Calculated properties

According to r2SCAN with the gap of HSE06, with independent particles, Al2CS (I-42d) has a film k at 532 nm of 0.00 and a refractive index n of the film at 532 nm of 2.54.